hexagonal close-packed Li by PW91 => average DOS within approximately ±0.4 eV of the Fermi level 0.480 states/eV per atom
NiAsSe in P2<sub>1</sub>3 by LDA => average DOS within approximately ±0.4 eV of the Fermi level 0.468 states/eV per atom
ZrScNi4Si4 in Cmmm by PBEsol => average DOS within approximately ±0.4 eV of the Fermi level 0.620 states/eV per atom, G<sub>Hill</sub> 78.92 GPa, VRH Young's modulus 205.3 GPa, maximum zone-centre phonon frequency ω<sub>max</sub> of the modelled cell 494.2 cm-1, E<sub>mix</sub> (ref. ScNi<sub>2</sub>Si<sub>2</sub> and ZrNi<sub>2</sub>Si<sub>2</sub>, both I4/mmm) -1.006 meV per atom, Poisson's ratio from the Hill-averaged bulk and shear moduli 0.301
β-Zr in Im-3m by LDA => average DOS within approximately ±0.4 eV of the Fermi level 1.734 states/eV per atom
pyrite-type PdAs<sub>2</sub> by PBE => average DOS within approximately ±0.4 eV of the Fermi level 0.252 states/eV per atom
Nb by r2SCAN (remark: doubtful) => average DOS within approximately ±0.4 eV of the Fermi level 1.349 states/eV per atom
ordered Mg<sub>0.25</sub>Zn<sub>0.75</sub> in P6<sub>3</sub>/mmc by PBEsol => average DOS within approximately ±0.4 eV of the Fermi level 0.252 states/eV per atom, maximum zone-centre phonon frequency ω<sub>max</sub> of the modelled cell 269.8 cm-1
W by r2SCAN => average DOS within approximately ±0.4 eV of the Fermi level 0.433 states/eV per atom
LaRu<sub>3</sub>B<sub>2</sub> in P6/mmm by vdW-DF-cx => average DOS within approximately ±0.4 eV of the Fermi level 0.745 states/eV per atom
HfFeSi in Pnma by PBEsol => average DOS within approximately ±0.4 eV of the Fermi level 0.536 states/eV per atom, G<sub>Hill</sub> 104.3 GPa, VRH Young's modulus 266.2 GPa, Poisson's ratio from the Hill-averaged bulk and shear moduli 0.276, longitudinal wave speed c<sub>L</sub> in a polycrystal 5.724 km/s, transverse acoustic velocity v<sub>T</sub> in polycrystalline form 3.183 km/s
CsCl-type MgAg by vdW-DF-C09 => average DOS within approximately ±0.4 eV of the Fermi level 0.281 states/eV per atom
Al<sub>2</sub>AsN in P-4m2 by PBEsol => average DOS within approximately ±0.4 eV of the Fermi level 0.205 states/eV per atom, maximum zone-centre phonon frequency ω<sub>max</sub> of the modelled cell 524.5 cm-1, E<sub>mix</sub> (ref. AlAs and AlN, both F-43m) 356.5 meV per atom